a shorted capacitor of polar (Pca21) HfO2 (001) between Ti-ended TiN(111) electrodes, 8 cation planes thick, rock-salt TiN strained to fit the film, abrupt single-domain model, polarization counted from cubic fluorite, with 1/2 O added for each outermost cation at its top interface, polarized toward the top interface by r2SCAN+rVV10 (remark: not checked against measurements; includes any change in the interface's reconstruction) → oxidation energy of the stoichiometric interface (relative to O$_{2}$ at 0 K, uncorrected) -5.71 eV per O added